Computed values

Formula & Symmetry & Theory & Shortest distance from Au to its first shell of neighbours [Å] & Longest distance from Au to its first shell of neighbours [Å] \\
\hline
Au2InBi2 & P21/m & GGA-PBEsol & 2.769 & 3.340 \\
CrAu5 & C2/m & GGA-PBEsol & 2.784 & 2.900 \\
Y4AuAsSe2 & P2/m & r²SCAN & 2.896 & 2.896 \\
Ni$_{4}$AuIn & C2/m & r²SCAN & 2.626 & 2.742 \\